Simulation summary

orthorhombic LuCu2 (Imma, orthorhombic), single-crystalline, specularity parameter p = 0, average over crystal orientations by RPBE + a Boltzmann size-effect model (remark: not checked against measurements; its bulk resistivity comes from a calculation that missed its lab check) => electrical resistivity at T = 295 K for a square cross-section interconnect line with 5 nm width 46.7 micro-ohm cm, electrical resistivity at T = 295 K for a square cross-section interconnect line with 10 nm width 32.2 micro-ohm cm, electrical resistivity at T = 295 K for a square cross-section interconnect line with 20 nm width 24.9 micro-ohm cm, electrical resistivity at T = 295 K for a square cross-section interconnect line with 50 nm width 20.6 micro-ohm cm
orthorhombic TaIr (Pmma, orthorhombic), single-crystalline, (011) top surface, I ∥ [01-1], specularity parameter p = 0 at all surfaces by PBEsol + a Boltzmann size-effect model (remark: not checked against measurements; its bulk resistivity comes from a calculation that missed its lab check; the lattice has imaginary phonons at 295 K in one or more functionals) => electrical resistivity at T = 295 K for a square cross-section interconnect line with 5 nm width 42.3 micro-ohm cm, electrical resistivity at T = 295 K for a square cross-section interconnect line with 10 nm width 33.6 micro-ohm cm, electrical resistivity at T = 295 K for a square cross-section interconnect line with 20 nm width 29.5 micro-ohm cm
Nb5B6 (Cmmm), (100) top surface, current along [001], single crystal with fully diffuse surfaces, with the a axis shorter than b by r2SCAN + a Boltzmann size-effect model (remark: not checked against measurements; its bulk resistivity comes from a calculation that missed its lab check) => electrical resistivity at T = 295 K for a square cross-section interconnect line with 5 nm width 43.4 micro-ohm cm, electrical resistivity at T = 295 K for a square cross-section interconnect line with 10 nm width 28.5 micro-ohm cm, electrical resistivity at T = 295 K for a square cross-section interconnect line with 20 nm width 20.8 micro-ohm cm
CaAu2 (Imma), (010) top surface, current along [100], single crystal with fully diffuse surfaces by r2SCAN + a Boltzmann size-effect model (remark: not checked against measurements; its bulk resistivity comes from a calculation that missed its lab check) => electrical resistivity at T = 295 K for a square cross-section interconnect line with 5 nm width 28.6 micro-ohm cm, electrical resistivity at T = 295 K for a square cross-section interconnect line with 10 nm width 19.3 micro-ohm cm, electrical resistivity at T = 295 K for a square cross-section interconnect line with 20 nm width 14.4 micro-ohm cm
tetragonal WNi4 (I4/m, tetragonal), single-crystalline, (100) top surface, I ∥ [001], specularity parameter p = 0 at all surfaces by r2SCAN + a Boltzmann size-effect model (remark: not checked against measurements; its bulk resistivity comes from a calculation that missed its lab check) => electrical resistivity at T = 295 K for a square cross-section interconnect line with 5 nm width 33.4 micro-ohm cm, electrical resistivity at T = 295 K for a square cross-section interconnect line with 10 nm width 25.5 micro-ohm cm, electrical resistivity at T = 295 K for a square cross-section interconnect line with 20 nm width 21.7 micro-ohm cm
orthorhombic HfAu3 (Pmmn, orthorhombic), upper face (010), I along [100], single grain, diffuse surfaces (p = 0), lattice parameters with a less than b by r2SCAN + a Boltzmann size-effect model (remark: not checked against measurements; its bulk resistivity comes from a calculation that missed its lab check) => electrical resistivity at T = 295 K for a square cross-section interconnect line with 5 nm width 59.8 micro-ohm cm, electrical resistivity at T = 295 K for a square cross-section interconnect line with 10 nm width 39.6 micro-ohm cm, electrical resistivity at T = 295 K for a square cross-section interconnect line with 20 nm width 29.9 micro-ohm cm
C14 YOs2, single-crystalline, (0001) top surface, I ∥ [11-20], specularity parameter p = 0 at all surfaces by PBEsol + a Boltzmann size-effect model (remark: not checked against measurements; its bulk resistivity comes from a calculation that missed its lab check; the phonons aren't converged; the lattice has imaginary phonons at 295 K in one or more functionals; the mean free path is too short for Boltzmann transport to be reliable) => electrical resistivity at T = 295 K for a square cross-section interconnect line with 5 nm width 109 micro-ohm cm, electrical resistivity at T = 295 K for a square cross-section interconnect line with 10 nm width 97.3 micro-ohm cm, electrical resistivity at T = 295 K for a square cross-section interconnect line with 20 nm width 91.7 micro-ohm cm
monoclinic Ni3Sn4 (C2/m, monoclinic), single-crystalline, (100) top surface, I ∥ [010], specularity parameter p = 0 at all surfaces by r2SCAN + a Boltzmann size-effect model (remark: not checked against measurements; its bulk resistivity comes from a calculation that missed its lab check) => electrical resistivity at T = 295 K for a square cross-section interconnect line with 5 nm width 27.7 micro-ohm cm, electrical resistivity at T = 295 K for a square cross-section interconnect line with 10 nm width 18.4 micro-ohm cm, electrical resistivity at T = 295 K for a square cross-section interconnect line with 20 nm width 13.6 micro-ohm cm